Computed values

Calculations on Cu3Rh4Ge2 in P-3m1 with HSE06 yield a calculated band-gap energy of 0.00 eV.
With PBEsol, we obtain for Cs2RbAsF6 in No. 225 a formation energy from the elements of -2.53 eV/atom.
Calculations on TaNbCN in No. 44 with r2SCAN yield a λ of 0.867 and an electronic mean free path at room temperature of 2.464 nm.
Calculations on LiScSTe in P3m1 with r2SCAN (remark: without LO-TO splitting) yield a highest Γ-point phonon frequency of 395 cm⁻¹.